wurtzite AlN (P63mc), Re on Al's site, charge +3, spin 1/2, about Cs symmetry; r2SCAN on HSE06 geometries; summed spin population Σρ(Al): 0.09 electrons; summed spin population Σρ(N): 0.27 electrons; summed spin population Σρ(Re): 0.65 electrons
interstitial C at the Σ5 (310)[001] symmetric tilt grain boundary in bcc Mo, 0 K tensile test normal to the grain boundary with no lateral cell relaxation, one C atom for every 0.31 nm² of boundary, 52-site bicrystal model measuring 5.2 Å in its narrowest direction with a boundary every 13 Å, original gauge length for strain taken as the clean bicrystal's length; r2SCAN meta-GGA; d_Mo–Mo, most-stretched bond, at σ_max: 3.42 Å; radius of the largest void, to the nearest nucleus, at the highest stress: 2.3 Å; maximum lateral displacement between neighbouring atoms at peak stress: 0.2 Å
α-quartz GeO₂, complex formed by Si on the Ge site and F on the O site, charge state 0, total spin 1/2, approximate point group C1; r2SCAN on HSE06 geometries (remark: this charge is never the stable one); summed spin population Σρ(F): 0.09 electrons; summed spin population Σρ(Ge): 0.50 electrons; summed spin population Σρ(O): 0.40 electrons; summed spin population Σρ(Si): 0.00 electrons
hydroxylated m-HfO₂(1̄11) with 2.3 terminal OH, 2.3 bridging OH and 2.3 H₂O per nm², C atom (bonded to H, N and C; one of 2 alike) of intact adsorbed pyridine, adsorption density 0.76 nm⁻²; PBEsol ΔSCF on r2SCAN+rVV10 geometries (remark: its lab check passed, but had no case like this); BE(C 1s) relative to E_vac of the surface prior to adsorption (single-line experimental calibration): 291.03 eV
ZrHfO₄ (#7), complex formed by La on the Zr site and Al on the Hf site, polar orthorhombic phase, Hf and Zr in alternate (001) planes, charge -1, spin 1/2, about C1 symmetry, nucleus: Zr with 7 O at 2.06 to 2.28 Å, 2.14 Å from the atom with the most spin; HSE06 hybrid DFT (remark: this charge is never the stable one; the isotropic part is numerically unsure by about 3 MHz; the isotropic part lacks core polarization); ⁹¹Zr isotropic hyperfine coupling constant: 14.4 MHz
beta-Ga₂O₃ (#12), complex formed by a Ga interstitial and Mg on the Ga site, charge +1, spin 1/2, on the Ga site with 6 O at a mean 2.00 Å, about C1 symmetry, nucleus: O with 3 Ga at 1.82 to 1.84 Å, 1.82 Å from the atom with the most spin; HSE06 hybrid DFT (remark: this charge is never the stable one); p-orbital spin population in the atom's PAW sphere: 0.037 electrons
anatase TiO₂, Cu on the Ti site, spin-polarized, total moment 5 μB at charge state +2 and 4 μB at charge state +1; r2SCAN meta-GGA (remark: the same atoms are lower as another defect; such energies were too low in their lab check); vertical transition energy for radiative electron capture, initial charge state +2: 1.63 eV
outward diffusion of S at the Si-terminated hexagonal MoSi₂(101̄1) surface, θ_S = 1.4 nm⁻², IS: lowest subsurface minimum at depth ≤ 2.15 Å, FS: lowest on-surface minimum; rev-vdW-DF2 + harmonic transition-state theory (remark: not checked against measurements; a host atom moved far off its site; metastable, as a structure with a displaced host atom lies over 1 eV lower; a lower minimum on the inner side makes the barrier from there higher; the saddle leads to a state with a displaced host atom); log₁₀ rate constant (s⁻¹) at 200 °C: 12.3; log₁₀ rate constant (s⁻¹) at 300 °C: 12.4; log₁₀ rate constant (s⁻¹) at 400 °C: 12.5
hydroxylated α-Al₂O₃(0001) with 15.3 bridging OH/nm², reaction O-H* + Sb(NMe2)3 → O-Sb(NMe2)2* + HNMe2 (first ligand exchange), lateral cell area of 1.37 nm²; r2SCAN+rVV10 (remark: this method missed its lab check on barriers; includes a rearrangement after desorption); Ea,overall incl. desorption (largest energy increase from any state to a later one): 0.73 eV
α-cristobalite SiO₂(101) surface with 4.9 single silanol groups/nm², reaction O-SiMe2Cl* + H2O → O-SiMe2(OH)* + HCl (co-reactant's ligand exchange; following O-H* + SiMe2Cl2 → O-SiMe2Cl* + HCl; the grafted Si is bonded to one O of the surface), lateral cell size 1.63 nm²; r2SCAN+rVV10; ZPE contribution to Ea (from the adsorbed state): 0.03 eV; zero-point correction to ETS − E(separated reactants): 0.14 eV; ZPE correction to E_ads (before reaction): 0.11 eV; ΔZPE (separated reactants → separated products): -0.02 eV
(0001) face of β-Si₃N₄ bearing 6.0 NH₂ and 6.0 NH per 100 Å², reaction N-H* + BEt3 → N-BEt2* + C2H6 (first ligand exchange), lateral cell size 1.50 nm²; HSE06-D3(BJ)//r2SCAN+rVV10 (remark: r2SCAN+rVV10 missed its lab check on barriers); Ea (from the adsorbed state): 1.58 eV; energy of the transition state with respect to the infinitely separated reactants: 0.53 eV; Ea,rev (from adsorbed products): 2.33 eV; overall ΔE‡ including the desorption step (greatest rise from any state to any that follows it): 1.58 eV
amorphous indium gallium zinc oxide with an atomic ratio of In:Ga:Zn = 1:3:6, O atom (bonded to 2 Ga and 1 Zn; 3.90 Å from the defect) at interstitial H (charge -1; as a hydroxyl; nearest metals Zn at 2.4 Å, Ga at 2.4 Å, Ga at 2.6 Å, Ga at 2.8 Å and Zn at 3.1 Å); LAK on r2SCAN geometries (remark: such values missed their lab check; a learned potential made the glass; metals trap two of the electrons, and in HSE06 such forms are almost never as stable as charge +1); ¹⁷O NMR quadrupolar coupling parameter C_Q: 4.89 MHz
m-ZrO₂, complex formed by Sr on the Zr site and Cl on the O site, charge state +3, at the O site coordinated by 3 Zr at 2.05–2.16 Å; r2SCAN meta-GGA (remark: such values missed their lab check); defect-induced change in the 1s binding energy of one oxygen atom 1.6 Å from the center of the defect (initial-state model, relative to the perfect crystal): 2.75 eV; defect-induced change in the 1s binding energy of one oxygen atom 1.7 Å from the center of the defect (initial-state model, relative to the perfect crystal): 2.71 eV; initial-state O 1s core-level binding energy shift relative to the pristine crystal, averaged over 2 atoms at 3.1 Å from the defect center (lower value of 2 inequivalent site types at that distance): 0.10 eV; initial-state ΔEB(O 1s) w.r.t. perfect crystal (one atom at r = 3.1 Å from defect center, higher-valued of 2 site types at this r): 0.83 eV; defect-induced change in the 1s binding energy of one oxygen atom 3.2 Å from the center of the defect (initial-state model, relative to the perfect crystal): 0.76 eV; initial-state O 1s core-level binding-energy shift relative to the perfect crystal (single atom 3.4 Å from the defect center, lower value of the 2 inequivalent sites at that distance): 0.02 eV
thermal ALD of RuAl on Al-terminated RuAl(100) from Ru(Me-amd)2(CO)2, then Al(C2H5)3, doses: 10 Pa for 2 s then 100 Pa for 10 s, with 5 s purges, Me-amd: N,N'-dimethylacetamidinate; a mean-field microkinetic model on optB88-vdW//rev-vdW-DF2 (worse than guessing on published processes) (remark: this model missed its lab check; depends on steps whose barriers are unknown; growth from the precursor alone may be false; the precursor already loosens a ligand as it lands; the model has no sink for the precursor's carbon, so any that stays limits growth; the cycles deposit an excess of the co-reactant's metal, with solid Al2O3 favoured; the co-reactant alone keeps depositing its own metal; not yet steady); net Al growth per cycle at 200 °C: 5.3 atoms/nm²; net Ru growth per cycle at 200 °C: 0.00 atoms/nm²
pristine Cu(111), N atom (bonded to 2 C and Si) of intact adsorbed (di-sec-butylamino)silane, adsorption density 1.14 nm⁻²; PBEsol ΔSCF on r2SCAN+rVV10 geometries (remark: not checked against measurements); core-level N 1s binding-energy shift (relative to N bonded to 2 C and Si in gaseous SiH3(NsBu2), after adding the adsorbate-free surface's work function): -0.57 eV
surface reaction SiH₃N(CH₃)₂(a) → N(CH₃)₂(a) + SiH₃(a) on Si-terminated TaSi₂(101̄2) with Br preadsorbed at 7.9 atoms nm⁻², lateral cell area: 1.53 nm²; optB88-vdW//rev-vdW-DF2 (remark: the same calculation in rev-vdW-DF2 missed its lab check on clean surfaces' barriers; the surface itself rearranges; an adsorbed state may be short-lived; it may split as it lands; the layer has a lower arrangement that the search missed; the saddle has no imaginary mode on a rigid slab; the layer rearranges into a higher form than its reference, and a lower one may exist; may include a further rebuilding of the surface; a lower path, on which other bonds change too, may exist); barrier height from the adsorbed reactant to the transition state: 3.88 eV
wurtzite GaN (P63mc), Mn on Ga's site next to Zn on Ga's site, charge +1, spin 1, about Cs symmetry, nucleus: Ga with 4 N at 1.92 to 2.02 Å, 3.19 Å from the atom with the most spin, mean of 2 alike; r2SCAN on HSE06 geometries; ⁶⁹Ga nuclear quadrupole coupling eQV_zz/h: 25.7 MHz; ∫(ρ↑ − ρ↓) dV over the atom's Voronoi cell: 0.011 electrons
aqueous cleavage of the Si-O bond of SiF-O at a corner of the prism Si₆O₉, on the edge between its two triangles, whose other corners bear H (a cluster model of SiO₂) by HF, 3 additional explicit H₂O, etchant at 1 mol L⁻¹, associative reaction path; LC-ωPBE-D3(BJ)/SMD//B3LYP-D4 (remark: this method missed its lab check; the change with temperature is unreliable); decadic logarithm of the Eyring–Polanyi rate per bond in s⁻¹ at 80 °C with etchant at 1 mol dm⁻³: 3.9
stibnite Sb2S3 (Pnma), interstitial Ar; r2SCAN+rVV10 with HSE06 band edges (remark: the carriers may be the host's own; a lower state may be missing; the guest may have taken a host atom's site; a further charge may be stable); highest stable defect charge state: 2 e
gaseous Ga2(C11H23NO3)2(Me)2 in the saturated vapor over solid Ga2(C11H23NO3)2(Me)2 (C11H23NO3 has SMILES COCCN(CC(C)(C)[O-])CC(C)(C)[O-]), molecular crystal, space group P-1, 1 formula unit per primitive cell, hypothetical packing copied from the Al analogue; r2SCAN+rVV10//rev-vdW-DF2 (remark: the same calculation in rev-vdW-DF2 missed its lab check on differences between like compounds; melting and decomposition are ignored); molar fraction at a saturation vapour pressure of 1 Torr: 0.49
gas-phase proton-transfer reaction SiH₂ClNH₂ + NH₃ → SiH₂(NH₂)₂ + HCl; PBE0-D3(BJ)//ωB97X-D3(BJ) (remark: the same calculation in ωB97M-V missed its lab check on activation energies; the saddle lies below the separated products); enthalpy barrier at 298 K with respect to the free reactants on the singlet potential energy surface: 27.0 kJ mol⁻¹
monolayer of SiSe isostructural with SnS, homogeneous polarization reversal with the lattice held fixed; HSE06 on r2SCAN+rVV10 geometries (remark: not checked against measurements; not at this method's own saddle); switching energy barrier: 773.84 meV per 4-atom cell
bare C54-TiSi2(001), surface Ti atom (bonded to 7 Si, and to N of the adsorbate; 0.1 Å above the adsorbate-free surface's top heavy atom) beside reacted Ti(NEtMe)4 (split into C9H24N3Ti (on Si and Ti) and C3H8N (on Ti)), coverage 0.64 per nm²; r2SCAN+rVV10 (remark: the thin slab distorts; the surface is metastable, as it has a lower form; other products may be lower); smallest bonded Ti–Si distance: 2.60 Å; max. Ti-Si bond distance: 2.95 Å; d(Ti–N_ads): 2.14 Å
B grain boundary diffusion along the Σ9 (114)[11̄0] symmetric tilt boundary in fcc Rh; r2SCAN meta-GGA (remark: this method missed its lab check); energy of substitutional B above the most favourable B configuration there: 1.09 eV; excess energy of B on an interstitial site over the most favorable B configuration there: 0.00 eV